{"compound": "LiAuH2", "space_group": "R-3m, rhombohedral", "system": "(10-10) surface plane, 9.1 Å slab", "method": "HSE06", "conduction band minimum below the vacuum level [eV]": 3.8}
{"compound": "Pt3TeS4Se", "system": "neutral Te-on-Se antisite in a sheet, 36-atom cell", "method": "HISS", "remark": "doubtful", "conduction band minimum below the vacuum level [eV]": 3.7}
{"compound": "Ba2TiSe4", "space_group": "I4/mmm, tetragonal", "system": "(100) surface plane, 12.3 Å slab", "method": "r2SCAN", "remark": "doubtful: the cell's symmetry or starting geometry may have kept it from a lower structure", "conduction band minimum below the vacuum level [eV]": 4.3}
{"compound": "AgZnVO4", "system": "(100) film, slab thickness of about 8 Å", "method": "HSE06", "conduction band minimum below the vacuum level [eV]": 4.3}
{"compound": "ScIrO4", "space_group": "P2_1/c, monoclinic", "system": "(001) surface plane, 10.6 Å slab", "method": "HSE06", "remark": "doubtful", "conduction band minimum below the vacuum level [eV]": 5.9}
{"compound": "SrRuPb2O6", "space_group": "P2_1/c, monoclinic", "system": "(001) surface plane, 4.1 Å slab", "method": "PBEsol", "conduction band minimum below the vacuum level [eV]": 4.1}
{"compound": "RbScTe2", "space_group": "R-3m, rhombohedral", "system": "(11-20) surface plane, 6.4 Å slab", "method": "r2SCAN", "conduction band minimum below the vacuum level [eV]": 3.1}
{"compound": "LiC2HO2", "space_group": "P-1, triclinic", "system": "(010) surface plane, 14.1 Å slab", "method": "LDA", "conduction band minimum below the vacuum level [eV]": 3.6}
{"compound": "Mg2CdHgTe4", "space_group": "P3m1", "system": "(11-20) surface, 9.2 Å film", "method": "r2SCAN", "conduction band minimum below the vacuum level [eV]": 3.7}
{"compound": "Sr2SbBr", "system": "(001) film, about 10 Å thick ({100} on the underlying cubic axes), with Bi for the outermost Sb", "method": "WC", "conduction band minimum below the vacuum level [eV]": 2.9}
{"compound": "YTaN2O", "space_group": "Pnma", "system": "(100) surface, 11.4 Å film", "method": "optPBE-vdW", "conduction band minimum below the vacuum level [eV]": 3.6}
{"compound": "SrInClBr2", "space_group": "P21/m", "system": "(010) surface, 11.8 Å film", "method": "HSE12+SOC", "conduction band minimum below the vacuum level [eV]": 1.9}